Calculated properties

α-AlF3(01-12) at its fivefold site, ligand transfer F* + BCl3 → Cl* + BFCl2, which hands Cl to a top Al atom (originally bonded to 5 F; already with 1 Cl in place of as many F), 1.92 nm² cell by r²SCAN+rVV10 (remark: not checked against measurements; other bonds change too; the ligand ends on another atom) => ΔE_r from the lowest-energy bound state found to the separated products 1.21 eV
surface reaction SiClI_ads → SiCl_ads + I_ads on NiSi(010) terminated by both Ni and Si atoms (axis convention b < a < c) by optB88-vdW//rev-vdW-DF2 (remark: not checked against measurements) => reaction energy E_rxn, non-interacting separate adsorbates -0.29 eV
CuCl(ads) → Cu(ads) + Cl(ads) on Al-terminated θ-CuAl2(001) with a preadsorbed Cu coverage of 5.5 nm⁻², 1.46 nm² surface supercell by RPBE//rev-vdW-DF2 (remark: this method puts whole depositions too far uphill; an adsorbed state may be short-lived; the surface itself rearranges; the layer has a lower arrangement that the search missed) => reaction energy E_rxn, non-interacting separate adsorbates -0.34 eV
MgF2(110), ligand transfer F* + SiCl4 → Cl* + SiFCl3, which hands Cl to a top Mg atom (originally bonded to 5 F), 1.58 nm² cell by RPBE//r²SCAN+rVV10 (remark: not checked against measurements; the ligand ends on another atom) => E_rxn, isolated reactants to isolated products 0.07 eV, desorption energy (E_des) of the gas-phase product -0.81 eV
SiHF* → SiH* + F* on Pt(111) by rev-vdW-DF2 (remark: not checked against measurements) => reaction energy E_rxn, non-interacting separate adsorbates 1.59 eV
cyclo[C(CH2CH3)CH(O)CHCHCH](ad) → C5H4Et(ad) + O(ad) on rhodium (100) by RPBE//rev-vdW-DF2 (remark: not checked against measurements) => reaction energy E_rxn, non-interacting separate adsorbates -0.84 eV
N2O* → N2* + O* on Mo(110) already carrying 8.9 × 10¹⁴ Cl adatoms/cm², 1.12 nm² surface supercell by RPBE//rev-vdW-DF2 (remark: not checked against measurements; the layer rearranges into a higher form than its reference, and a lower one may exist; an adsorbed state may be short-lived) => reaction energy E_rxn, non-interacting separate adsorbates -3.32 eV
HCl* dissociation to Cl* + H* on Si-terminated CoSi2(111) at a preadsorbed N density of 5.4 nm⁻², 1.12 nm² surface supercell by rev-vdW-DF2 (remark: not checked against measurements; the surface itself rearranges; the layer rearranges into a lower form than its reference; an adsorbed state may be short-lived; only a state on top of the layer, and a chemisorbed one may have been missed; may include a further rebuilding of the surface; the layer is metastable) => reaction energy E_rxn, non-interacting separate adsorbates -1.04 eV
the reaction CH3CC* → CH2CC* + H* on Si-terminated Mo5Si3(110) by RPBE//rev-vdW-DF2 (remark: not checked against measurements) => reaction energy E_rxn, non-interacting separate adsorbates 0.53 eV
SiH3Cl* → SiH3* + Cl* step on Si-terminated NbSi2(10-12) at a N(CH3)2 precoverage of 3.9 nm⁻², 1.53 nm² surface supercell by r²SCAN+rVV10//rev-vdW-DF2 (remark: not checked against measurements; an adsorbed state may be short-lived; the surface itself rearranges) => reaction energy E_rxn, non-interacting separate adsorbates -0.81 eV
reaction Hf(CH3)2Cp2* + H* → Hf(CH3)Cp2* + CH4* on Si-terminated HfSi(210) (axes b < c < a) by rev-vdW-DF2 (remark: this method puts whole depositions too far uphill) => reaction energy E_rxn, non-interacting separate adsorbates -0.89 eV
I abstraction by adsorbed Al(N(CH3)2)3 from CuI* on Al/Cu-terminated η2-CuAl(001) (lattice axes ordered b < c < a), forming Al(N(CH3)2)3I* and Cu* by optB88-vdW//rev-vdW-DF2 (remark: this method puts whole depositions too far uphill) => reaction energy E_rxn, non-interacting separate adsorbates 0.27 eV
hydroxylated α-Al2O3(0001), with 15.3 bridging OH per nm², reaction O-H* + Ni(acac)2 → O-Ni(acac)* + Hacac (first ligand exchange), 1.37 nm² cell by ωB97M-V//r²SCAN+rVV10 (remark: not checked against measurements) => energy of reaction between isolated reactants and isolated products -0.12 eV, reaction energy from separated reactants to separated products, best site found -0.32 eV, ΔE_rxn from the separated reactants to the adsorbed products, prior to desorption -1.35 eV, E_des of the gaseous product 1.23 eV
the reaction CH3CHCH* → CH3CCH* + H* on Ir(100) by rev-vdW-DF2 (remark: not checked against measurements) => reaction energy E_rxn, non-interacting separate adsorbates -1.00 eV
dissociation of adsorbed Al(CH3)BrCl into Al(CH3)Br* and Cl* on Al-terminated ZrAl3(110) (D0₂₃ structure) by optB88-vdW//rev-vdW-DF2 (remark: this method puts whole depositions too far uphill) => reaction energy E_rxn, non-interacting separate adsorbates 0.02 eV
reaction Ni(CH3C(CH2)CH3)Cl* → NiCl* + CH3C(CH2)CH3* on Al-terminated Ni2Al3(10-11) by r²SCAN+rVV10//rev-vdW-DF2 (remark: this method puts whole depositions too far uphill) => reaction energy E_rxn, non-interacting separate adsorbates -0.26 eV
SiHCl* decomposition to SiCl* + H* over Co/Si-terminated CoSi(100) with 13.7 atoms/nm² of predeposited silicon, 1.17 nm² surface supercell by optB88-vdW//rev-vdW-DF2 (remark: not checked against measurements; the surface itself rearranges) => reaction energy E_rxn, non-interacting separate adsorbates -0.53 eV
bromine loss from adsorbed SiHBr2 (SiHBr2* → SiHBr* + Br*) on the Mo/Si-terminated (110) slab of tetragonal MoSi2 by optB88-vdW//rev-vdW-DF2 (remark: not checked against measurements) => reaction energy E_rxn, non-interacting separate adsorbates -0.04 eV
(100)-oriented Si0.5Ge0.5 with every surface dimer passivated as Si–OH and Ge–H, on alternate sides of the dimer row, etch step (*GeH)(*Si)2Si(OH) + HF(g) + H2O(g) → (*GeH)(*Si)SiF(OH) + *SiH + H2O(g) (HF breaking the Si-Si back bond, with H2O as the proton's relay), reacting Si initially bonded to O (1.66 Å), Si (2.35 Å), Si (2.36 Å) and Ge (2.47 Å), breaking the 2.35 Å bond, cell area 1.22 nm² by r²SCAN+rVV10 (remark: not checked against measurements; one random arrangement of the alloy; other bonds change too) => E(separated products) − E(separated reactants) -0.83 eV, ΔE (separated reactants → adsorbed products) -1.31 eV
loss of one Cl atom from adsorbed TiCl2 to the Si/Ti-terminated Ti5Si3(0001) surface, leaving TiCl* and Cl* by RPBE//rev-vdW-DF2 (remark: this method puts whole depositions too far uphill; the program warned about an electronic state) => reaction energy E_rxn, non-interacting separate adsorbates -0.37 eV
clean InAs(001)-β2(2×4), reaction AsH2C(CH3)3(g) → AsHC(CH3)3* + H* (dissociative adsorption) at the two atoms of one dimer (bare As and bare As), the dimer is a top one, 2.96 nm² cell by r²SCAN+rVV10 (remark: not checked against measurements) => product energy referenced to the separated reactants -0.36 eV, E_rxn at the most stable site found (product vs. separated reactants) -0.98 eV
F-doped silicon oxide (SiOF) with 7 at.% F (amorphous Si36F8O68 model), reaction Si-F + H2S → Si-SH + HF of one molecule with one Si-F bond, one bond (1.58 Å) selected as representative, nearest neighbors of the attacked Si: F 1.58 Å, O 1.61 Å, O 1.61 Å, O 1.61 Å, leaving F bonded to 1 Si by rev-vdW-DF2 on r²SCAN+rVV10 geometries (remark: the same calculation in r2SCAN+rVV10 missed its lab check on reaction energies; the glass is a bond-switching model) => overall reaction energy from the separated molecule and glass to the reacted glass and gaseous by-product (negative if exothermic) 0.90 eV
BSG dielectric containing four boron atoms per 15 silicon atoms (represented by Si30B8O72), reaction Si-O + NH3 → Si-NH2 + H-O of one molecule with one Si-O bond, mean of representative bonds, n = 3 by r²SCAN+rVV10 (remark: this method missed its lab check on reaction energies; the glass is a bond-switching model) => reaction energy relative to the gas-phase molecule and the pristine glass (negative = exothermic) 0.89 eV
Ge(001) 2×1 surface without co-adsorbates, reaction NH* → N* + H* (decomposition of an adsorbed fragment; the group's H moves to a surface Ge atom that is two bonds from its site) bridging the two atoms of one dimer (Ge and Ge), surface cell area 2.56 nm² by HSE06-D3(BJ)//r²SCAN+rVV10 (remark: not checked against measurements; a state with two lone dangling bonds may have a lower, spin-polarized form; other bonds change too; the surface rearranged as it relaxed) => reaction energy 0.74 eV